Cd₆LaY in P4/mmm, No. 123 (superlattice with a 3 + 3 repeat) was studied in HSE06, where its formation energy per atom equals -0.3 eV atom⁻¹. Within r²SCAN+rVV10, BGaMn in C2/m, No. 12 is found to have a formation energy per atom of -0.1 eV atom⁻¹. Within HSE06, Cu2AlGaO4 in P2/m (1 + 1 superlattice) is found to have a formation energy per atom of -1.8 eV atom⁻¹. Sr2Mg4CuAu in C2/m (2 + 2 superlattice) was studied in r²SCAN, where its formation energy per atom equals -0.3 eV atom⁻¹. Mg4S2SeTe in P-4m2 was studied in HSE06, where its formation energy per atom equals -1.4 eV atom⁻¹. CoSbTi₂ in P2₁/m, No. 11 was studied in HSE06, where its formation energy per atom equals -0.3 eV atom⁻¹. AuGaTa₄ in I422, No. 97 was studied in r²SCAN, where its formation energy per atom equals -0.1 eV atom⁻¹. Within PBEsol, Re2S2TeSe in Imm2 (1 + 1 superlattice) is found to have a formation energy per atom of -0.5 eV atom⁻¹. MoRuSi in Pnma, No. 62 was studied in LDA (remark: doubtful: it includes the strain energy of another functional's geometry), where its formation energy per atom equals -0.4 eV atom⁻¹. Within LAK, N₂Ra in C2/c, No. 15 (remark: doubtful: it includes the strain energy of another functional's geometry) is found to have a formation energy per atom of -0.5 eV atom⁻¹. Within PBEsol, anti-CdI2-type OTi₂ in P3̄m1, No. 164 is found to have a formation energy per atom of -1.9 eV atom⁻¹. Within r²SCAN+rVV10, Mo₂Re₂TaTi in Imm2, No. 44 (superlattice with a 1 + 1 repeat) (remark: doubtful: it includes the strain energy of another functional's geometry) is found to have a formation energy per atom of -0.1 eV atom⁻¹. Within TM, AuNi₂Y₂ in Cmmm, No. 65 (remark: doubtful: it includes the strain energy of another functional's geometry) is found to have a formation energy per atom of -0.5 eV atom⁻¹. Ru2P2SeS in Pc (2 + 2 superlattice) was studied in SevenNet-l3i5 (machine-learned potential), where its formation energy per atom equals -0.5 eV atom⁻¹. Within MS-PBEl, HfSeTeZr in Pm, No. 6 (superlattice with a 1 + 1 repeat) (remark: doubtful: it includes the strain energy of another functional's geometry) is found to have a formation energy per atom of -0.9 eV atom⁻¹. Within r²SCAN, Co₃MoNb₂Ti₂ in P4/mmm, No. 123 (superlattice with a 4 + 4 repeat) (remark: doubtful: it includes the strain energy of another functional's geometry) is found to have a formation energy per atom of -0.2 eV atom⁻¹. Within HSE06, GeS₄Si in Pc, No. 7 (superlattice with a 2 + 2 repeat) is found to have a formation energy per atom of -0.5 eV atom⁻¹. NiRhTa₂ in Pmm2, No. 25 (superlattice with a 1 + 1 repeat) was studied in MACE-MPA-0 (machine-learned potential), where its formation energy per atom equals -0.3 eV atom⁻¹. CoIr₂Ta in Ama2, No. 40 was studied in PET-OMat-S (machine-learned potential), where its formation energy per atom equals -0.5 eV atom⁻¹. Within PET-MAD-S 1.6 (machine-learned potential), AuPd₂Zn in P4/mmm, No. 123 is found to have a formation energy per atom of -0.4 eV atom⁻¹. Within HSE06, Sr2HgSn in P4/mmm (remark: doubtful: it includes the strain energy of another functional's geometry) is found to have a formation energy per atom of -0.6 eV atom⁻¹. CuRu₄ in C2/m, No. 12 was studied in r²SCAN, where its formation energy per atom equals 0.2 eV atom⁻¹. Within SG4, Hf₂Si₂TaW in Pmn2₁, No. 31 (superlattice with a 2 + 2 repeat) is found to have a formation energy per atom of -0.8 eV atom⁻¹. Within PET-MAD-S 1.6 (machine-learned potential), Nb10CuAg in Cmmm (1 + 1 superlattice) is found to have a formation energy per atom of 0.1 eV atom⁻¹.